Within DFT (r2SCAN), the point defect Pb<sub>C</sub> in Si<sub>2</sub>CN<sub>4</sub> (silicon carbodiimide nitride) (Aea2, #41) (remark: the spin is unsure) is found to have an on-site magnetic moment of Pb in the -1 charge state, integrated over the PAW sphere of 0.07 μ_B and an on-site magnetic moment of Pb in the -3 charge state, integrated over the PAW sphere of 0.09 μ_B.